{"formula": "AlN", "case": "Ca-Sc pair (Ca_Al–Sc_Al), charge +1, spin 1, about Cs symmetry, nucleus: Al with 4 N at 1.86 to 1.90 Å, 1.9 Å from the atom with the most spin, mean of 2 alike", "xc": "HSE", "quadrupole coupling eQVzz/h of ²⁷Al [MHz]": 6.63, "field-gradient asymmetry η": 0.46, "net spin on the atom (in its Voronoi cell) [electrons]": -0.004, "net s spin on the atom (in its PAW sphere) [electrons]": -0.003, "net p spin on the atom (in its PAW sphere) [electrons]": -0.006, "net d spin on the atom (in its PAW sphere) [electrons]": 0.003}
{"formula": "α-Al2O3", "sg": "R-3c", "case": "C on O's site next to Zn on Al's site, charge 0, spin 1/2, about C1 symmetry, nucleus: Al with 6 O at 1.83 to 1.98 Å, 2.89 Å from the atom with the most spin", "xc": "DD-PBE0 on HSE06 geometries", "remark": "this charge is never the stable one; the sign means little, as η is near 1", "quadrupole coupling eQVzz/h of ²⁷Al [MHz]": 3.74}